rock-salt indium phosphide, -0.5% biaxial strain in the (110) plane by vdW-DF-C09 => minimum optical phonon frequency ω_min at the Γ point (imaginary modes negative) 171.4 1/cm
trigonal InGa5P3Sb3 (P3m1), -1% biaxial strain in the (11-20) plane by PET-MAD-S 1.6 (machine-learned potential) => minimum optical phonon frequency ω_min at the Γ point (imaginary modes negative) 27.15 1/cm
NaCl-type hafnium carbide, +3% biaxial strain in the (111) plane, other dimensions held by HSE06 hybrid DFT => minimum optical phonon frequency ω_min at the Γ point (imaginary modes negative) 348.8 1/cm
rhombohedral BeCd3TeS3 (R3m), on the lattice of BeHg3TeS3 by HSE06 hybrid DFT => minimum optical phonon frequency ω_min at the Γ point (imaginary modes negative) 48.67 1/cm
orthorhombic Li2MgCl2Br2 (Cmmm) by PET-MAD-S 1.6 (machine-learned potential) => minimum optical phonon frequency ω_min at the Γ point (imaginary modes negative) 76.66 1/cm
Ag2GeTe2Se (Cmc21) by DFT (PBEsol) => minimum optical phonon frequency ω_min at the Γ point (imaginary modes negative) 21.24 1/cm
CuNiSn (P4/nmm) by DFT (PBEsol) => minimum optical phonon frequency ω_min at the Γ point (imaginary modes negative) 91.33 1/cm, phonon resistivity ρph perpendicular to c at T = 300 K 8.981 micro-ohm cm, c-axis electron-phonon resistivity at 300 K 6.924 micro-ohm cm, electron-phonon coupling constant λ 0.270, mean free path of electrons at 300 K 11.12 nm
tetragonal SrMgZnGa2 (I-4m2) by HSE06 hybrid DFT => minimum optical phonon frequency ω_min at the Γ point (imaginary modes negative) 92.31 1/cm